{"compound": "AlBN2", "space_group": "R3m, No. 160", "system": "+1.5% uniaxial strain parallel to [0001]", "method": "r²SCAN", "average transverse strain [%]": -0.203}
{"compound": "PdNiGe", "space_group": "P4/nmm, No. 129", "system": "+1% uniaxial strain parallel to [001]", "method": "r²SCAN", "average transverse strain [%]": -0.348}
{"compound": "ordered In0.5Al0.5P0.75As0.25", "space_group": "P-4m2, No. 115", "system": "+3% uniaxial strain parallel to [110]", "method": "HSE06", "average transverse strain [%]": -0.980}
{"compound": "InGa3PSb3", "space_group": "P3m1", "system": "-1% uniaxial strain along [1-100]", "method": "r²SCAN", "average transverse strain [%]": 0.245}
{"compound": "Th2N2Se", "space_group": "P-3m1", "system": "-2% uniaxial strain along [1-100]", "method": "r²SCAN", "average transverse strain [%]": 0.657}
{"compound": "1T-PtSe2", "space_group": "P-3m1", "system": "+1.5% uniaxial strain along [11-20]", "method": "r²SCAN+D3(BJ)", "average transverse strain [%]": -0.878}
{"compound": "ScGaAl2N4", "space_group": "P-42m", "system": "-3% uniaxial strain along [001]", "method": "r²SCAN", "average transverse strain [%]": 1.183}
{"compound": "2H-NbS2", "system": "+3% uniaxial strain parallel to [11-20]", "method": "r²SCAN+D3(BJ)", "average transverse strain [%]": -0.727}
{"compound": "Na2PdC2", "space_group": "P-3m1, No. 164", "system": "-3.6% uniaxial strain parallel to [0001]", "method": "HSE06", "average transverse strain [%]": 0.804}
{"compound": "ordered Ga0.6Al0.4P0.2As0.8", "space_group": "R3m, No. 160", "system": "-1.6% uniaxial strain parallel to [11-20]", "method": "HSE06", "average transverse strain [%]": 0.362}
{"compound": "Sc2GeTe", "space_group": "P63/mmc, No. 194", "system": "+1.2% uniaxial strain parallel to [11-20]", "method": "r²SCAN", "average transverse strain [%]": -0.316}
{"compound": "chalcopyrite CuGaTe2", "system": "+3% uniaxial strain parallel to [110]", "method": "HSE06", "average transverse strain [%]": -0.792}
{"compound": "Al2BAs3", "space_group": "P3m1, No. 156", "system": "-0.5% uniaxial strain parallel to [0001]", "method": "r²SCAN", "average transverse strain [%]": 0.108}
{"compound": "FePt2Ni", "space_group": "P4/mmm, No. 123", "system": "-1.5% uniaxial strain parallel to [001]", "method": "r²SCAN", "average transverse strain [%]": 0.545}
{"compound": "V2TiSiC4", "space_group": "P3m1, No. 156", "system": "+1.5% uniaxial strain parallel to [0001]", "method": "r²SCAN", "average transverse strain [%]": -0.425}
{"compound": "CsAcTeSe", "space_group": "R3m, No. 160", "system": "+0.5% uniaxial strain parallel to [11-20]", "method": "r²SCAN", "average transverse strain [%]": -0.138}
{"compound": "ordered In0.2Ga0.8As0.4Sb0.6", "space_group": "R3m, No. 160", "system": "+0.75% uniaxial strain parallel to [0001]", "method": "r²SCAN", "average transverse strain [%]": -0.142}
{"compound": "BaSrCa2P2O", "space_group": "I4mm", "system": "+0.5% uniaxial strain along [001]", "method": "HSE06", "average transverse strain [%]": -0.088}
{"compound": "K3TaSeTe3", "space_group": "R3m", "system": "+2.4% uniaxial strain along [1-100]", "method": "HSE06", "average transverse strain [%]": -1.209}
{"compound": "BaRh2Sn", "space_group": "R-3m, No. 166", "system": "-0.75% uniaxial strain parallel to [0001]", "method": "r²SCAN", "average transverse strain [%]": 0.083}
{"compound": "gamma''-NbNi3", "space_group": "I4/mmm", "system": "+1% uniaxial strain along [110]", "method": "r²SCAN", "average transverse strain [%]": -0.303}
{"compound": "LuAl", "space_group": "Pm-3m", "system": "-1.6% uniaxial strain along [001]", "method": "r²SCAN", "remark": "doubtful", "average transverse strain [%]": 0.657}
{"compound": "Zr2CO", "space_group": "R-3m, No. 166", "system": "+0.5% uniaxial strain parallel to [0001]", "method": "r²SCAN", "average transverse strain [%]": -0.133}
{"compound": "wurtzite BP", "space_group": "P63mc", "system": "-0.8% uniaxial strain along [0001]", "method": "r²SCAN", "average transverse strain [%]": 0.032}
{"compound": "TaCoGe", "space_group": "P4/nmm", "system": "+0.75% uniaxial strain along [001]", "method": "r²SCAN", "average transverse strain [%]": -0.253}
{"compound": "chalcopyrite-type CuPN2", "system": "+2.25% uniaxial strain parallel to [110]", "method": "r²SCAN", "average transverse strain [%]": -0.588}
{"compound": "WAl5", "space_group": "R32, No. 155", "system": "+3.6% uniaxial strain parallel to [1-100]", "method": "r²SCAN", "average transverse strain [%]": -0.806}
{"compound": "ordered Mg0.4Zn0.6Te", "space_group": "I-4m2, No. 119", "system": "+1.5% uniaxial strain parallel to [110]", "method": "r²SCAN", "average transverse strain [%]": -0.548}
{"compound": "Ta4CoSi", "space_group": "I422, No. 97", "system": "+0.8% uniaxial strain parallel to [110]", "method": "r²SCAN", "average transverse strain [%]": -0.219}
{"compound": "Hf2RhAu3", "space_group": "P4mm, No. 99", "system": "+1% uniaxial strain parallel to [110]", "method": "r²SCAN", "average transverse strain [%]": -0.228}
{"compound": "BeCN2", "space_group": "I-4m2, No. 119", "system": "-2% uniaxial strain parallel to [001]", "method": "r²SCAN", "average transverse strain [%]": 0.797}
{"compound": "GaBP2", "space_group": "P3m1, No. 156", "system": "+2% uniaxial strain parallel to [1-100]", "method": "r²SCAN", "average transverse strain [%]": -0.292}